{"formula": "Ca3RhBi3", "sg": "P-6m2, no. 187", "xc": "r2SCAN", "net magnetic moment μ [μ_B/atom]": 0.00}
{"formula": "LiCaAs", "sg": "Pnma, no. 62", "xc": "r2SCAN", "net magnetic moment μ [μ_B/atom]": 0.00}
{"formula": "TiGe2O4", "sg": "P42/mbc, no. 135", "xc": "r2SCAN+U", "net magnetic moment μ [μ_B/atom]": 0.00}
{"formula": "FrWCl7", "sg": "P1, no. 1", "xc": "r2SCAN", "remark": "the magnetic order is undecided", "net magnetic moment μ [μ_B/atom]": 0.00}
{"formula": "NiNb2N4", "sg": "Immm", "xc": "r2SCAN", "net magnetic moment μ [μ_B/atom]": 0.00}
{"formula": "Au2ZrOSe4", "sg": "P1, no. 1", "xc": "r2SCAN+rVV10", "net magnetic moment μ [μ_B/atom]": 0.00}
{"formula": "Th2Fe2In", "sg": "Cmmm, no. 65", "xc": "r2SCAN", "net magnetic moment μ [μ_B/atom]": 0.00}
{"formula": "Au2O3Se3S", "sg": "P21/m", "xc": "r2SCAN+rVV10", "net magnetic moment μ [μ_B/atom]": 0.00}
{"formula": "La3Ru2In3", "sg": "C2/m, no. 12", "xc": "r2SCAN", "net magnetic moment μ [μ_B/atom]": 0.00}
{"formula": "Co3ZnGa3", "sg": "Pnma, no. 62", "xc": "r2SCAN", "net magnetic moment μ [μ_B/atom]": 0.00}
{"formula": "Zr7B8N3", "sg": "R-3m, no. 166", "xc": "r2SCAN", "net magnetic moment μ [μ_B/atom]": 0.00}
{"formula": "ZnNiGeO4", "sg": "Imma", "xc": "r2SCAN+U", "net magnetic moment μ [μ_B/atom]": 0.00}
{"formula": "MgCoSb2", "sg": "Pnma, no. 62", "xc": "r2SCAN+rVV10", "net magnetic moment μ [μ_B/atom]": 0.10}
{"formula": "Fe2O3", "sg": "P-1", "xc": "r2SCAN+U", "net magnetic moment μ [μ_B/atom]": 0.50, "measured": "Fe2O3 (maghemite (γ)): saturation moment per atom = 0.472 μB (0 K)"}
{"formula": "Ag2InAlO4", "sg": "R-3m", "xc": "r2SCAN", "net magnetic moment μ [μ_B/atom]": 0.00}
{"formula": "CuPt3CrS5", "sg": "P3m1, no. 156", "xc": "r2SCAN+rVV10", "net magnetic moment μ [μ_B/atom]": 0.25}
{"formula": "FePd7Be8", "sg": "Pm-3m, no. 221", "xc": "r2SCAN", "net magnetic moment μ [μ_B/atom]": 0.00}
{"formula": "Ni6Zn5Al", "sg": "P2/m, no. 10", "xc": "r2SCAN", "net magnetic moment μ [μ_B/atom]": 0.00}
{"formula": "Fe5Co3", "sg": "P4/mbm, no. 127", "xc": "r2SCAN", "net magnetic moment μ [μ_B/atom]": 2.40}
{"formula": "Sc3O5", "sg": "P1, no. 1", "xc": "r2SCAN", "net magnetic moment μ [μ_B/atom]": 0.00}
{"formula": "Cu3ZnBeO5", "sg": "Cm, no. 8", "xc": "r2SCAN+U", "net magnetic moment μ [μ_B/atom]": 0.00}
{"formula": "Ba2Sr2Mn2TaSbO11F", "sg": "I41, no. 80", "xc": "r2SCAN", "net magnetic moment μ [μ_B/atom]": 0.00}
{"formula": "Er2Al3N5", "sg": "Cmc21, no. 36", "xc": "r2SCAN", "remark": "4f moments left out", "net magnetic moment μ [μ_B/atom]": 0.00}
{"formula": "HfMo2O6", "sg": "P21/c, no. 14", "xc": "r2SCAN", "net magnetic moment μ [μ_B/atom]": 0.00}